[DD-RSH-CAM] zirconium dioxide in Pca2₁, #29, H(O) center, on the 4a site with 3 Zr + 1 O neighbours at a mean 2.23 Å: shortest H–Zr bond length, q = +1 = 2.12 Å, Δr(H) from the lattice site, q = +1 = 0.06 Å, shortest H–Zr bond length, q = -1 = 2.06 Å, Δr(H) from the lattice site, q = -1 = 0.46 Å